regular Si-O bond near the interface of HfO₂/SiO₂ on Si(110), 1.0 Å into the amorphous SiO2 from interface 1, the upper (110) face of Si against SiO2, total charge 0, reaction: among the atoms of Si-O + HF, a step that breaks O-H and F-H and forms O-H, Si-F, O-Hf and Si-F / HISS (remark: one path at one site in one model; an end point may not be fully relaxed; not checked against measurements) / ΔEIS vs. neutral site + HF(g) 0.02 eV / final-state energy, EFS, with the bare neutral site and HF in the gas phase as the energy zero 0.54 eV